{"formula": "caesium bismuthide", "sg": "Fm-3m", "xc": "HSE06", "calculated minimum direct band gap [eV]": 1.12, "ρ [g/cm³]": 4.84, "observed": "density = 4.92 g/cm³ (β)"}
{"formula": "BaSmCuS3", "sg": "Cmcm", "xc": "HSE06", "remark": "4f levels left out", "calculated minimum direct band gap [eV]": 2.32}
{"formula": "LiMnGe2O6", "sg": "Cmce", "xc": "r²SCAN+U+rVV10", "calculated minimum direct band gap [eV]": 2.72}
{"formula": "RbZnSb", "sg": "P63/mmc", "xc": "HSE06", "calculated minimum direct band gap [eV]": 1.27}
{"formula": "cubic rubidium hexafluorogermanate", "xc": "PBE0", "calculated minimum direct band gap [eV]": 9.42, "ρ [g/cm³]": 3.64, "energy above the lowest-energy combination of other phases [meV atom⁻¹]": -63}
{"formula": "bismuth trioxide", "sg": "Cmc21", "xc": "HSE06", "calculated minimum direct band gap [eV]": 3.06, "observed": "Bi2O3 (β, tetragonal, P-421c): band gap = 2.58 eV"}
{"formula": "Tl2SnS3", "sg": "Cmcm", "xc": "r2SCAN", "calculated minimum direct band gap [eV]": 1.20, "observed": "Tl2SnS3 (monoclinic, C2/m): band gap = 1.44 eV"}
{"formula": "CsPrPt2", "sg": "R-3m", "xc": "HSE06", "remark": "4f levels left out", "calculated minimum direct band gap [eV]": 0.33}
{"formula": "MgZn2S3", "sg": "Cmc21", "xc": "HSE06", "calculated minimum direct band gap [eV]": 3.83}
{"formula": "Li3AlHfO5", "sg": "Cm", "xc": "HSE06", "calculated minimum direct band gap [eV]": 5.57}
{"formula": "HfTi2N3Cl3", "sg": "P2/c", "xc": "HSE06", "calculated minimum direct band gap [eV]": 2.00}
{"formula": "Cs2GeI2Br4", "sg": "Cmmm", "xc": "HSEsol", "calculated minimum direct band gap [eV]": 1.05, "calculated band gap including spin-orbit coupling [eV]": 0.94, "ρ [g/cm³]": 4.60, "energy above the lowest-energy combination of other phases [meV atom⁻¹]": 20}
{"formula": "CsFeOSe", "sg": "Ima2", "xc": "HSE06", "calculated minimum direct band gap [eV]": 2.75, "ρ [g/cm³]": 4.64}
{"formula": "Ra2ZrTiO6", "sg": "Amm2", "xc": "r²SCANh", "calculated minimum direct band gap [eV]": 4.49, "ρ [g/cm³]": 7.84, "energy above the lowest-energy combination of other phases [meV atom⁻¹]": -2}
{"formula": "tungsten(V) oxytribromide", "sg": "P42/mnm", "xc": "r²SCAN+U+rVV10", "calculated minimum direct band gap [eV]": 1.01}
{"formula": "SrLaNI2", "sg": "C2/m", "xc": "HSE06", "calculated minimum direct band gap [eV]": 3.03}
{"formula": "Ba3SbI3", "sg": "Pmmm", "xc": "r²SCAN+rVV10", "calculated minimum direct band gap [eV]": 1.33}
{"formula": "TiSnS3", "sg": "P21/c", "xc": "HSE06", "calculated minimum direct band gap [eV]": 0.32}
{"formula": "Ba2LaCuSe4", "sg": "Cmc21", "xc": "HSE06", "calculated minimum direct band gap [eV]": 2.00}
{"formula": "Sr2SbBr", "sg": "R-3m", "xc": "HSE06", "calculated minimum direct band gap [eV]": 1.61}
{"formula": "Bi2CdO2Se2", "sg": "P42/nmc", "xc": "HSE06", "calculated minimum direct band gap [eV]": 2.16}
{"formula": "NaHoS2", "sg": "R-3m", "xc": "HSE06", "remark": "4f levels left out", "calculated minimum direct band gap [eV]": 4.07}
{"formula": "HgTe", "sg": "Pnma", "xc": "HSE06", "calculated minimum direct band gap [eV]": 1.51, "observed": "HgTe (F-43m): band gap = 0.0 eV (300 K)"}
{"formula": "KAuI4", "sg": "I4/mcm", "xc": "HSE06", "calculated minimum direct band gap [eV]": 1.01}